Calculated properties

We ran PBEsol on Nb substituting for Mo in MoAgCl6 (R-3) (1 in 4) and found that its energy of substitution is -2.50 eV. When P substituting for C (4-fold site) in Al6C3N2 (R-3m) (1 in 12) is calculated with PBEsol+D3(BJ) (remark: doubtful: it includes the strain energy of another functional's geometry), the energy of substitution is 1.18 eV. We ran PBEsol on Zn_In (8-fold site) in Y3In4 (R-3, No. 148) (1-in-16 replacement) and found that its energy of substitution is 0.26 eV. When Al substituting for Hg in KHgC2N2I (Cmcm) (1 in 6) is calculated with r2SCAN, the energy of substitution is 0.02 eV. We ran r2SCAN on Sb_Pd (4-fold site) in Pd2Si (P31m, No. 157) (1-in-18 replacement) and found that its energy of substitution is 3.94 eV. We ran PET-OMAD-S (machine-learned potential) on Mg substituting for Ca in Ca2LaIn9 (P4/mmm) (1 in 4) and found that its energy of substitution is 1.38 eV. When Li_Mn in CsMnAs (P4/nmm, No. 129) (1-in-8 replacement) is calculated with PET-OMat-S (machine-learned potential) (remark: doubtful: the cell's symmetry or starting geometry may have kept it from a lower structure), the energy of substitution is -0.95 eV. When F_N (site 4 of 4) in TaNb6C3N4 (Cm, No. 8) (1-in-12 replacement) is calculated with PBEsol, the energy of substitution is -0.26 eV. We ran MACE-MPA-0 (machine-learned potential) on Bi_Te in Ag2ZnGeTe4 (I-4, No. 82) (1-in-16 replacement) and found that its energy of substitution is 1.00 eV. We ran r2SCAN on Al_Si in LaRh6Si3Sb (P-6m2, No. 187) (1-in-9 replacement) and found that its energy of substitution is 0.15 eV. When Cd_Ga (2-fold site) in CoGa5 (I4/mcm, No. 140) (1-in-20 replacement) is calculated with r2SCAN, the energy of substitution is 1.06 eV. We ran PBEsol on vanadium incorporated on the Ti sublattice (site 2 of 2) in HfTi2SiO8 (Cmm2, No. 35) (1-in-4 replacement) and found that its energy of substitution is 2.35 eV. We ran r2SCAN on As substituting for Ge (site 1 of 3) in La2Pt3HfGe4 (C222) (1 in 12) and found that its energy of substitution is 0.10 eV. We ran r2SCAN+D3(BJ) on S_P in IrPTe (Pca2_1, No. 29) (1-in-8 replacement) and found that its energy of substitution is 1.01 eV. When Br_O (site 4 of 5) in LiHFeAsO5 (P-1, No. 2) (1-in-20 replacement) is calculated with r2SCAN+rVV10 (remark: not the ground state; doubtful: it includes the strain energy of another functional's geometry), the energy of substitution is 3.01 eV. We ran r2SCAN+SOC on Sn_Ga in BaAu2GaGe (Cmme, No. 67) (1-in-6 replacement) (remark: doubtful: it includes the strain energy of another functional's geometry) and found that its energy of substitution is 0.05 eV. When Nb_V (next to 4 Mo, 4 Pd and 6 V) in V3Mo2Pd (P4/mmm, No. 123) (1-in-12 replacement) is calculated with MACE-MPA-0 (machine-learned potential), the energy of substitution is 0.09 eV. When Sn_Bi in Sc4BiSe2 (P2_1/m, No. 11) (1-in-4 replacement) is calculated with HSE06, the energy of substitution is -0.07 eV. When Ti_Hf (7-fold site) in Hf5AgSn3 (P6_3/mcm, No. 193) (1-in-20 replacement) is calculated with PBEsol, the energy of substitution is 0.10 eV. We ran LDA on Cd_Sb (next to 2 Se and 4 Te) in Ge2Sb2SeTe4 (Cm, No. 8) (1-in-8 replacement) (remark: doubtful: it includes the strain energy of another functional's geometry) and found that its energy of substitution is -0.23 eV. We ran r2SCAN on Ga substituting for Zn in AgCuZnGeTe4 (I-4) (1 in 5) and found that its energy of substitution is 0.48 eV. We ran r2SCAN+D3(BJ) on Ba_K (8-fold site) in K2As3 (Fmmm, No. 69) (1-in-12 replacement) and found that its energy of substitution is -0.74 eV. When Ga_Co (site 1 of 3) in FeCo3B4 (Pm, No. 6) (1-in-12 replacement) is calculated with r2SCAN, the energy of substitution is 2.28 eV. We ran HSE06 on Hf substituting for Sr (next to 4 P and 3 Pt) in Sr4Pt3P (Pmm2) (1 in 16) (remark: doubtful: it includes the strain energy of another functional's geometry) and found that its energy of substitution is 0.96 eV. When Se_Te (site 1 of 3) in MgCd5Te6 (P-4m2, No. 115) (1-in-12 replacement) is calculated with r2SCAN, the energy of substitution is -0.31 eV. When C_As (site 6 of 6) in ordered GaP0.25As0.75 (Cm, No. 8) (1-in-12 replacement) is calculated with r2SCAN+SOC (remark: doubtful: it includes the strain energy of another functional's geometry), the energy of substitution is 2.72 eV. When Na_Pd in PdAl (P2_13, No. 198) (1-in-16 replacement) is calculated with LDA (remark: doubtful: it includes the strain energy of another functional's geometry), the energy of substitution is 2.88 eV. We ran SevenNet-0 (machine-learned potential) on vanadium incorporated on the Pt sublattice in fluorite-type PtSn2 (Fm-3m, No. 225) (1-in-8 replacement) and found that its energy of substitution is 1.28 eV. When W substituting for Mo in HfMoSi (P31m) (1 in 9) is calculated with PET-OMAD-S (machine-learned potential), the energy of substitution is 0.33 eV. We ran PET-OMat-S+D3(BJ) (machine-learned potential) on Cd_In (site 2 of 4) in In7AsSb6 (I-4m2, No. 119) (1-in-14 replacement) and found that its energy of substitution is 0.49 eV. We ran PET-OMat-S+D3(BJ) (machine-learned potential) on Te substituting for S in β-GaS (P63/mmc) (1 in 16) and found that its energy of substitution is 1.16 eV. We ran PET-OMat-S (machine-learned potential) on Nb_Mo (site 2 of 2) in VMo2TaS8 (Pmm2, No. 25) (1-in-4 replacement) (remark: doubtful: it includes the strain energy of another functional's geometry) and found that its energy of substitution is -0.29 eV.